{"compound": "amorphous In-Ga-Zn oxide (In:Ga:Zn = 2:2:1)", "system": "Zn atom (neighbours O at 1.94, 2.00, 2.03, 2.07 and 2.12 Å; nearest metal Ga at 2.72 Å; 3.64 Å from the defect) at interstitial H (charge 0; as H on metal; nearest metals Zn at 1.7 Å, Ga at 1.9 Å, In at 2.9 Å, Ga at 3.1 Å and In at 3.1 Å)", "method": "HSE06 on r²SCAN geometries", "remark": "a learned potential made the glass; the structure isn't a minimum in HSE06; this form is never the stable one in HSE06", "s contribution to the local spin moment in the PAW sphere [electrons]": -0.001, "p spin population ρ_p inside the atom's PAW sphere [electrons]": 0.000, "on-site d spin population (PAW sphere) [electrons]": 0.006}
{"compound": "Ti2AlN", "space_group": "P63/mmc", "system": "Co migration by the vacancy mechanism, on Al's site, paired with a vacancy of Al", "method": "PBEsol on r²SCAN geometries", "remark": "the same calculation in r2SCAN missed its lab check", "activation energy for diffusion with a frozen-in vacancy concentration [eV]": 0.88}
{"compound": "In-Ga-Zn oxide (amorphous, 2:1:3 metal atomic ratio)", "system": "O atom (of those within 4 Å) whose 1s level changes most at an O vacancy holding one H (charge -1; with two electrons trapped on metals)", "method": "LAK ΔSCF on r²SCAN geometries", "remark": "not checked against measurements; a learned potential made the glass; some sites may ionize in a larger cell; some sites include a lasting rearrangement of the glass; most sites are probably less stable than at charge +1", "site-to-site variation (1σ) in the O 1s core-level shift across 6 sites [eV]": 0.50}
{"compound": "graphite cut parallel to the (0001) plane", "system": "one impact of a neutral 30 eV Ar atom, target at 0 K, bombarded at normal incidence, line of incidence 0.08 and 1.36 Å from two C atoms in the top surface plane, depth zero at the highest host atom, negative on the vacuum side", "method": "r²SCAN molecular dynamics", "remark": "one trajectory, not a mean", "r(projectile–nearest atom) at t = 1.1 fs [Å]": 3.42, "r(projectile–nearest atom) at t = 6.5 fs [Å]": 2.77, "r(projectile–nearest atom) at t = 12 fs [Å]": 2.14, "r(projectile–nearest atom) at t = 17.9 fs [Å]": 1.62, "r(projectile–nearest atom) at t = 22.5 fs [Å]": 1.45, "r(projectile–nearest atom) at t = 29.4 fs [Å]": 1.65}
{"compound": "N on S's site beside a vacancy of S across the layer in free-standing monolayer 2H-MoS2", "method": "r²SCAN+rVV10 + SOC", "remark": "such values missed their lab check", "(+1/0) CTL above the VBM [eV]": 0.49, "(+1/0) CTL below the CBM [eV]": 1.24, "(+1/0) transition level referenced to vacuum [eV]": -5.63, "(0/-1) CTL above the VBM [eV]": 1.41, "(0/-1) CTL below the CBM [eV]": 0.32, "(0/-1) transition level referenced to vacuum [eV]": -4.71}
{"compound": "the gas-phase dissociative electron attachment e⁻ + Si(NH2)(NMe2) → Si(NMe2) + NH2⁻", "method": "r²SCAN-D4//ωB97X-D3(BJ)", "remark": "not checked against measurements", "reaction threshold energy from thermochemistry at 0 K [eV]": 3.44}
{"compound": "rhodium monosilicide (RhSi)", "space_group": "P2_13, #198", "system": "Si vacancy", "method": "PBEsol + dilute-defect thermodynamics with r²SCAN vibrations", "remark": "the same calculation in r2SCAN missed its lab check on diffusion in compounds", "log10 of the equilibrium defect site fraction (per lattice site) at 400 °C, on-stoichiometry": -9.2, "lg c_d at thermal equilibrium, 400 °C, +0.2 at.% Rh off stoichiometry, c_d per lattice site": -3.8, "lg c_d at thermal equilibrium, 400 °C, +0.2 at.% Si off stoichiometry, c_d per lattice site": -16.0}
{"compound": "amorphous InGaZnO4 of low density (5.53 g/cm³)", "system": "O atom (bonded to 2 In and 1 Ga; 2.82 Å from the defect) at an O vacancy (charge 0; the missing O was bonded to 2 In and 1 Ga; nearest metals In at 1.5 Å, In at 2.0 Å, Ga at 2.9 Å, Ga at 3.2 Å and In at 3.2 Å)", "method": "r2SCAN", "remark": "such values missed their lab check; a learned potential made the glass", "¹⁷O quadrupolar coupling constant C_Q [MHz]": 4.37, "EFG asymmetry parameter η": 0.43}